hybrid DFT (HSE06) run on orthorhombic Ir2CuPd (space group F222, orthorhombic) (remark: doubtful) finished: energy of mixing from IrCu and IrPd in the I41/amd structure = -56.32 meV/atom